DFT results

According to AM05, a neutral Au vacancy (next to 2 Al and 6 Ga) in Au4Ga7Al [Amm2] (24-atom cell) has a N(E) within ~0.4 eV of EF of 0.333 states/eV per atom. According to PBE+D3(BJ), Nb2W2S5Se3 [P3m1] (remark: doubtful) has a N(E) within ~0.4 eV of EF of 0.373 states/eV per atom. According to PBEsol, a neutral Si-on-Co antisite in fluorite-type CoSi2 [Fm-3m] (24-atom cell) has a N(E) within ~0.4 eV of EF of 0.247 states/eV per atom. According to PBE, aluminum substituting for silicon (Al_Si) (site 3 of 3) in trigonal TaSiC2 [P3m1, no. 156] (16.7% Al-doped) has a N(E) within ~0.4 eV of EF of 0.318 states/eV per atom.